Computed values

- tetragonal ZrO<sub>2</sub>(001) covered by hexagonal CdSe(11-20): r2SCAN+rVV10 work of separation 0.484 J/m2, minimum distance across the interface d<sub>min</sub> 2.31 Å, interface dipole Δ -0.392 eV